We ran DFT (r2SCAN) on the (021) surface of SnVO$_4$ (tin vanadium oxide) [#65] and found that its surface energy is 0.75 J m-2.